Compound & Symmetry & Case & expt. & Functional & Theoretical band gap [eV] \\
\hline
Ga$_{3}$AlAs$_{4}$ & P$\bar{4}$m2 & - & Ga0.75Al0.25As (alloy, F-43m): band gap = 1.81 eV (film, 300 K, direct, reflectivity) & HSE & 1.69 \\
Zr3MoAu2 & P4/mmm & on the lattice of Zr3MoRh2 & - & HSE & 0.00 \\